Calculated properties

When LiPt3B in P-62m is calculated with DFT-PBE, the energy of formation is -0.52 eV per atom.